Computed values

Task: estimate the r²SCAN on r²SCAN+rVV10 geometries result for a surface Zr atom (bonded to 6 O, and to O of the adsorbate; 1.4 Å below the adsorbate-free surface's top heavy atom; one of 3 alike) beside intact adsorbed Mo(CO)6 on bare m-ZrO2(-111) surface (0.75 nm⁻² coverage) (remark: less sure, as electrons probably drifted into a level that the hole pulls down).
Answer: Bader charge on core-ionised Zr, counting the hole's positive charge 2.67 e